- CdCo₆Hg₂Si₃ (space group Cmmm, no. 65): HISS computed band gap 0.00 eV
- CoC₄N₂H₄Br₂ (space group Cmmm, no. 65): HISS computed band gap 2.36 eV
- Ba₃OP₂Zn (space group P4/mmm, no. 123), at 1.5 gigapascals: TASK computed band gap 1.48 eV
- cobalt phosphosulfide (space group P2₁/c, no. 14): DFT (PBEsol) computed band gap 0.24 eV [observed: CoPS (pyrite-type derivative, tetragonal): band gap 0.4 eV (298 K)]